DFT results

Formula, Space group, System, Theory, Surface energy [J/m²]
TaWMo₂, No. 44, "(010) facet, 4.5 Å thin film", SevenNet-l3i5 (machine-learned potential), 2.55